Computed values

* Hf$_{2}$TaSnS$_{8}$ (space group P3m1, no. 156): LDA volume 20.3 Å^3/atom